Simulation summary

tetragonal Re2Al (space group I4/mmm, #139), aluminum-on-rhenium antisite (AlRe) | RPBE + defect scattering theory (remark: not checked against measurements) | direction-averaged residual resistivity per atomic percent in the dilute limit 36.0 μΩ cm per at.%
an adatom of F on free-standing monolayer GeS (puckered) | r²SCAN+rVV10 (remark: one charge is never the lowest in HSE06 (negative U); such values missed their lab check) | (+/0) CTL above the VBM 0.91 eV | (+/0) CTL below the CBM 1.07 eV | vacuum-referenced (+1/0) charge transition level -4.42 eV | (0/-) CTL above the VBM 0.70 eV | (0/-) CTL below the CBM 1.28 eV | vacuum-referenced (0/-1) charge transition level -4.63 eV
H transfer from adsorbed CH3CHCH to the Mo/Si-terminated tetragonal MoSi2(110) surface to give CH3CCH* and H* | RPBE//rev-vdW-DF2 (remark: not checked against measurements) | Δ_rE for separately adsorbed species -0.24 eV
amorphous SiO2, reaction Si-O + HBr → Si-Br + H-O of one molecule with one Si-O bond, at one 1.61 Å bond picked as typical, with the attacked Si bonded to 4 O, and the leaving O to 2 Si at an angle of 158° to the bond | r²SCAN on r²SCAN+rVV10 geometries (remark: barely checked against measurements; a learned potential made the glass; probably about 0.2 eV too low, to judge by coupled cluster on molecules) | transition state energy E_TS (referenced to the free gas and pristine glass) 1.92 eV | activation energy E_a from the lowest-energy pre-reaction state at the bond 1.93 eV
vacant O site in amorphous In–Ga–Zn oxide (In:Ga:Zn = 3:1:1), O–(1 In, 3 Zn) sites, mean value | r²SCAN (remark: a learned potential made the glass; not checked against measurements) | ΔE_site relative to the average oxygen site (charge +2) -0.08 eV
electron-impact ion-pair formation from gas-phase AlF(OH)2 yielding AlF(OH)⁺ and OH⁻ | CCSD(T)//ωB97X-D3(BJ) (remark: not checked against measurements) | 0 K thermochemical threshold energy 11.66 eV
amorphous Ga-Zn-O with Ga:Zn = 1:2, O atom (bonded to 1 Ga and 3 Zn at 1.87 to 2.18 Å), pristine structure from quench run 1 | HSE06 on r²SCAN geometries (remark: such values missed their lab check; a learned potential made the glass) | nuclear quadrupole coupling constant C_Q of ¹⁷O 1.75 MHz
dissociation step *Sc(CH3)I2 → *ScI2 + *CH3 on the (111) facet of Al3Sc terminated by both Al and Sc | r²SCAN+rVV10//rev-vdW-DF2 (remark: the same calculation in rev-vdW-DF2 missed its lab check) | activation energy from the adsorbed reactant 0.63 eV
reaction Ni(Cp)* + H* → Ni* + CpH* on Ni(111) | r²SCAN+rVV10//rev-vdW-DF2 (remark: this method puts whole depositions too far uphill) | Δ_rE for separately adsorbed species 0.90 eV
free pair of neutral xenon and iridium atoms, different orbitals for different spins, lowest state found | scalar-relativistic r²SCAN | number of unpaired electrons (n_α − n_β) at r = 0.9 Å 1 | number of unpaired electrons (n_α − n_β) at r = 1 Å 1 | number of unpaired electrons (n_α − n_β) at r = 1.1 Å 1 | number of unpaired electrons (n_α − n_β) at r = 1.2 Å 1 | number of unpaired electrons (n_α − n_β) at r = 1.3 Å 1 | number of unpaired electrons (n_α − n_β) at r = 1.4 Å 1
zinc-blende GeSi (space group F-43m), interstitial Ta | DD-RSH-CAM (remark: a lower state may be missing; spin-orbit coupling matters here, and is left out; less sure for a partly filled d or f shell; this method missed its lab check) | (+/0) CTL above the VBM 0.45 eV | (+/0) CTL below the CBM 0.56 eV | (0/-) CTL above the VBM 0.88 eV | (0/-) CTL below the CBM 0.13 eV
gas-phase reaction Ge(OiPr)2 → GeH(OiPr) + Me2CO | PBE0-D3(BJ) | size of the imaginary frequency along the reaction coordinate at the transition state 315 cm⁻¹ | interatomic distance between carbon and hydrogen in the transition state, for the bond that breaks 1.878 Å | interatomic distance between germanium and oxygen in the transition state, for the bond that breaks 2.077 Å | Ge···H separation in the TS structure for the nascent bond 1.652 Å
one Al atom on free-standing monolayer 1H-TaS2 with two S vacancies, one in each face and as close as they can be, where it lands | rev-vdW-DF2 (remark: the same calculation in r2SCAN+rVV10 missed its lab check) | out-of-plane distance from the center plane of the sheet 2.04 Å
monoclinic HfO2 (space group P21/c), N on O's site next to interstitial H, charge -1, spin 1/2, on the O site with 3 Hf at a mean 2.08 Å, about C1 symmetry, nucleus: Hf with 7 O at 2.08 to 2.25 Å, 3.26 Å from the atom with the most spin | DD-PBE0 on HSE06 geometries (remark: hardly checked against measurements for such a metal; this charge is never the stable one; the orbital term is left out, and may be large; the isotropic part lacks core polarization) | ¹⁷⁷Hf isotropic hyperfine parameter a_iso -20.3 MHz | axial part (A∥ − A_iso)/2 of the ¹⁷⁷Hf hyperfine tensor 5.86 MHz
the reaction AlH(acac)* → Al(acac)* + H* on Cu(111), acac: acetylacetonate | r²SCAN+rVV10//rev-vdW-DF2 (remark: this method puts whole depositions too far uphill) | Δ_rE for separately adsorbed species -0.03 eV
amorphous InGaZnO4, O atom (bonded to 2 In and 2 Zn; 3.84 Å from the defect) at an O vacancy holding one H (charge +1; as H on metal; the missing O was bonded to 1 In, 1 Ga and 2 Zn; nearest metals Ga at 1.9 Å, In at 2.3 Å, Zn at 2.6 Å, Zn at 3.1 Å and In at 3.6 Å) | LAK on r²SCAN geometries (remark: such values missed their lab check; a learned potential made the glass; includes a lasting rearrangement of the glass) | nuclear quadrupole coupling constant C_Q of ¹⁷O 2.54 MHz
[Fe(H3SiO4)(H2O)5]2+ cation in aqueous media, octahedral, sextet, ligand bound by 1 O, protonated at O ×3; ligand, in any protonation state: silicate | B3LYP-D4/C-PCM with 12 explicit outer waters | mean Fe–O_ligand bond distance 1.831 Å | mean bond length ⟨Fe–O_w⟩ 2.096 Å | n_HB donated to outer-shell waters 12 | number of H-bonds accepted from outer-shell waters 4
a free-standing (101) film of 8 cation layers cut from polar orthorhombic (Pca21) Hf0.5Zr0.5O2, polar axis c, Hf and Zr in alternate planes, at -3% biaxial strain, with 1 × (OH⁻ added on the positive face and H⁺ added on the negative face) per 35 Å² cell | LDA on r²SCAN+rVV10 geometries (remark: not checked against measurements; sensitive to the arrangement of H) | vacuum-level shift on going from the negatively to the positively polarised face -0.06 eV
polar o-HfO2 with 6.25% of the cations replaced by Si, fully relaxed, single Hf30Si2O64 SQS | r²SCAN | mean static relative permittivity at constant strain 24.5 | long-axis (a) static dielectric constant, strain-clamped 18.9 | static dielectric constant along b at fixed strain 27.1 | polar-axis (c) static dielectric constant, strain-clamped 27.6
the gas-phase dissociative electron attachment e⁻ + IrI(CO)2 → Ir(CO)2⁻ + I | ωB97M-V//ωB97X-D3(BJ) (remark: not checked against measurements) | 0 K thermochemical threshold energy 0.93 eV
[Si(C2O4)2(OH)2]²⁻(aq), octahedral, singlet, ligand bound by 4 carboxyl O; ligand, in any protonation state: oxalate | B3LYP-D4/C-PCM with no outer waters | largest harmonic vibrational wave number ν̃ 3835 cm⁻¹
diamond cubic Si (space group Fd-3m), interstitial F, in its lowest form at each charge | DD-r²SCAN | relaxation volume at charge -1, Fermi level at the top of the valence band 5.7 Å^3 | charge-state -1 relaxation volume, Fermi level pinned to the conduction band edge 8.4 Å^3 | sensitivity of the defect formation energy to biaxial tensile strain in the (001) plane, charge state -1, electron chemical potential at the VBM -44 meV/% | dE_f/dε (uniaxial stress ∥ [110], tensile ε > 0, q = -1, E_F = E_VBM) -21 meV/%
the gas-phase reaction Hf(SiH3)Cl3 → Hf(SiH3)Cl2 + Cl | a collision-limit estimate on PBE0-D3(BJ) (remark: not checked against measurements) | log10 of an upper bound on the high-pressure rate constant in s⁻¹ at 200 °C -39.5 | log10 of an upper bound on the high-pressure rate constant in s⁻¹ at 300 °C -29.5 | log10 of an upper bound on the high-pressure rate constant in s⁻¹ at 400 °C -22.5
the gas-phase ligand exchange InCl3 + Si2H6 → InHCl2 + SiH3SiH2Cl | ωB97M-V//ωB97X-D3(BJ) (remark: not checked against measurements) | enthalpic barrier at 298 K from infinitely separated reactants along the singlet reaction path 65.9 kJ/mol